With rev-vdW-DF2, we obtain for the reaction Ru(CH2CHCHCH2)(PhEt)* → Ru(CH2CHCHCH)(PhEt)* + H* on Ru(0001) (PhEt: ethylbenzene) (remark: this method missed its lab check) an intrinsic activation energy of the surface step, from the adsorbed reactant of 0.48 eV and a transition-state energy relative to the gas-phase reactant of -2.90 eV.
With rev-vdW-DF2, we obtain for the reaction SiH3* → SiH2* + H* on Mo(111) (remark: this method missed its lab check) an intrinsic activation energy of the surface step, from the adsorbed reactant of 0.26 eV.
Calculations on the reaction CH3N(C)CH2CN(CH2)CH3* → CH3N(C)CH2CN(CH)CH3* + H* on Ni(111) with rev-vdW-DF2 (remark: this method missed its lab check) yield an intrinsic activation energy of the surface step, from the adsorbed reactant of 0.56 eV.
With rev-vdW-DF2, we obtain for the reaction RhO(hfac)* → Rh(hfac)* + O* on Rh(111) (hfac: hexafluoroacetylacetonate) (remark: this method missed its lab check) an intrinsic activation energy of the surface step, from the adsorbed reactant of 0.54 eV.
Calculations on the surface reaction PH2(a) → PH(a) + H(a) on the Si termination of hexagonal MoSi2(10-11) with r2SCAN+rVV10//rev-vdW-DF2 (remark: the same calculation in rev-vdW-DF2 missed its lab check; the surface itself rearranges; the saddle is mainly another motion than the bond's breaking) yield an intrinsic activation energy of the surface step, from the adsorbed reactant of 0.84 eV.
With RPBE//rev-vdW-DF2, we obtain for CH3OH(ads) → CH2OH(ads) + H(ads) on Si-terminated C54-phase TiSi2(111) an intrinsic activation energy of the surface step, from the adsorbed reactant of 1.48 eV and a transition-state energy relative to the gas-phase reactant of 1.57 eV.
With optB88-vdW//rev-vdW-DF2, we obtain for the reaction BC* → B* + C* on Al/Rh-terminated RhAl(110) (remark: the same calculation in rev-vdW-DF2 missed its lab check) an intrinsic activation energy of the surface step, from the adsorbed reactant of 1.52 eV.
With rev-vdW-DF2, we obtain for the cleavage of the acetylacetonate ligand from adsorbed Al(C2H5)2(acac) on Al/Ni-terminated NiAl(110) (both fragments remaining adsorbed) (acac: acetylacetonate) (remark: this method missed its lab check; DFT didn't follow the whole path) an intrinsic activation energy of the surface step, from the adsorbed reactant of 1.15 eV and a transition-state energy relative to the gas-phase reactant of 0.08 eV.
With rev-vdW-DF2, we obtain for NH2* → NH* + H* on the Al-terminated Al3Ta(110) surface (remark: this method missed its lab check) an intrinsic activation energy of the surface step, from the adsorbed reactant of 1.46 eV.
With r2SCAN+rVV10//rev-vdW-DF2, we obtain for the reaction SiI3N(CH3)2* → SiI2N(CH3)2* + I* on Si-terminated NbSi2(10-12) (remark: the same calculation in rev-vdW-DF2 missed its lab check; further bonds break past the saddle) an intrinsic activation energy of the surface step, from the adsorbed reactant of 0.18 eV and a transition-state energy relative to the gas-phase reactant of -0.86 eV.
Calculations on the reaction SiHF3* → SiHF2* + F* on Ni/Si-terminated NiSi(010) (axes b < a < c) with rev-vdW-DF2 (remark: this method missed its lab check; the saddle has no imaginary mode on a rigid slab) yield an intrinsic activation energy of the surface step, from the adsorbed reactant of 0.21 eV and a transition-state energy relative to the gas-phase reactant of -0.21 eV.
With rev-vdW-DF2, we obtain for scission of CH3NH2* into CH3NH* and H* on the (011) face of PtSi terminated by Si (axes b < a < c) (remark: this method missed its lab check) an intrinsic activation energy of the surface step, from the adsorbed reactant of 0.91 eV and a transition-state energy relative to the gas-phase reactant of -0.59 eV.
With optB88-vdW//rev-vdW-DF2, we obtain for the reaction CH3CH2CH* → CH3CH2C* + H* on Al-terminated θ-CuAl2(001) (remark: the same calculation in rev-vdW-DF2 missed its lab check; the surface itself rearranges) an intrinsic activation energy of the surface step, from the adsorbed reactant of 1.35 eV.
Calculations on the reaction CCHCO* → CCHC* + O* on Ir(211) with rev-vdW-DF2 (remark: this method missed its lab check) yield an intrinsic activation energy of the surface step, from the adsorbed reactant of 1.64 eV.
Calculations on the dissociation of adsorbed CHC to adsorbed CH and C on the Si termination of IrSi(011) (cell with b < a < c) with RPBE//rev-vdW-DF2 (remark: the barrier may be too low, as DFT didn't follow the whole path) yield an intrinsic activation energy of the surface step, from the adsorbed reactant of 2.45 eV.
Calculations on Si2H6(ads) → 2 SiH3(ads) on W(110) with RPBE//rev-vdW-DF2 (remark: an adsorbate has partly split; it probably has a faster way to split) yield an intrinsic activation energy of the surface step, from the adsorbed reactant of 0.62 eV.
With r2SCAN+rVV10//rev-vdW-DF2, we obtain for CH3CHCHC* → CH2CHCHC* + H* on the Si-terminated Mo3Si(110) surface (remark: the same calculation in rev-vdW-DF2 missed its lab check) an intrinsic activation energy of the surface step, from the adsorbed reactant of 1.25 eV.
Calculations on the reaction NH* → H* + N* on N/Ti-terminated TiN(100) with optB88-vdW//rev-vdW-DF2 (remark: the same calculation in rev-vdW-DF2 missed its lab check) yield an intrinsic activation energy of the surface step, from the adsorbed reactant of 2.46 eV.
With rev-vdW-DF2, we obtain for the reaction chain-C6* → 2 CCC* on Al-terminated γ-TiAl(110) (chain-C6: a chain of bare carbon atoms) (remark: this method missed its lab check) an intrinsic activation energy of the surface step, from the adsorbed reactant of 1.38 eV.
Calculations on CH3C(ads) → CH3(ads) + C(ads) on Si-terminated Mo5Si3(110) with RPBE//rev-vdW-DF2 yield an intrinsic activation energy of the surface step, from the adsorbed reactant of 2.60 eV.
Calculations on the reaction SiHI* → SiI* + H* on Si-terminated TaSi2(10-12) with r2SCAN+rVV10//rev-vdW-DF2 (remark: the same calculation in rev-vdW-DF2 missed its lab check) yield an intrinsic activation energy of the surface step, from the adsorbed reactant of 0.02 eV.
With r2SCAN+rVV10//rev-vdW-DF2, we obtain for the reaction Ru(chd)* → Ru(cyclo[CH2CHCHCHCHCH])* + H* on Al-terminated RuAl(100) (chd: 1,3-cyclohexadiene) (remark: the same calculation in rev-vdW-DF2 missed its lab check; the barrier may be too low, as DFT didn't follow the whole path) an intrinsic activation energy of the surface step, from the adsorbed reactant of 0.59 eV.
Calculations on the reaction Ta(NH)F* → Ta(NH)* + F* on N-terminated ε-TaN(10-11) with rev-vdW-DF2 (remark: this method missed its lab check) yield an intrinsic activation energy of the surface step, from the adsorbed reactant of 1.01 eV.
With optB88-vdW//rev-vdW-DF2, we obtain for *MoO(NH)(OH) → *MoO(H2O)N on β-Mo2N(001) (Mo/N termination) (remark: the same calculation in rev-vdW-DF2 missed its lab check) an intrinsic activation energy of the surface step, from the adsorbed reactant of 1.69 eV.